First-principles data

A freestanding sheet of monoclinic In6Te2Se3S (Cm) (2-layer-thick film) was studied in PBE+D3(BJ), where its mean distance to the closest neighbouring atom equals 2.660 Å, its geometric thickness (center to center of the outermost atoms) equals 14.23 Å and its average layer-to-layer distance equals 8.498 Å. Within DFT-PBEsol, an orthorhombic PtNiSi2(100) slab (Pmn21) (thickness t = 3.5 Å) is found to have a mean distance to the closest neighbouring atom of 2.357 Å, a slab thickness between the outermost nuclei of 2.608 Å and a minimum interatomic distance of 2.357 Å. an orthorhombic Ti2NbCN2(001) slab (Immm) (thickness t = 18.3 Å) was studied in DFT-PBEsol, where its mean distance to the closest neighbouring atom equals 2.104 Å, its slab thickness between the outermost nuclei equals 16.70 Å and its minimum interatomic distance equals 2.017 Å. The (100) surface of CoNiSi4 (Pmmn) (3.8 Å film) was studied in DFT-PBE, where its mean distance to the closest neighbouring atom equals 2.301 Å, its slab thickness between the outermost nuclei equals 2.102 Å and its minimum interatomic distance equals 2.290 Å. Within DFT-PBE, an aragonite-type SrCO3(001) slab (thickness t = 12.8 Å) is found to have a mean distance to the closest neighbouring atom of 1.547 Å, a slab thickness between the outermost nuclei of 11.29 Å and a minimum interatomic distance of 1.283 Å. a trigonal Te(0001) slab (thickness t = 4.0 Å) was studied in DFT-PBE, where its mean distance to the closest neighbouring atom equals 2.590 Å, its slab thickness between the outermost nuclei equals 1.403 Å and its minimum interatomic distance equals 2.590 Å. a rock salt LiCl(110) slab (Fm-3m) (thickness t = 12.6 Å) was studied in DFT-PBEsol, where its mean distance to the closest neighbouring atom equals 2.443 Å. an orthorhombic ordered Zr0.5Ti0.5Si2(110) slab (F222) (thickness t = 8.6 Å) was studied in DFT-PBE, where its mean distance to the closest neighbouring atom equals 2.543 Å, its slab thickness between the outermost nuclei equals 7.719 Å and its minimum interatomic distance equals 2.450 Å.